crystal	space group	case	method	theoretical band gap [eV]
Cs2AgAuCl6	I4/mmm	-	vdW-DF3-opt2	1.0
K2CuNbSe4	Fddd, No. 70	(010) surface plane, 16.7 Å thick layer	HISS	2.2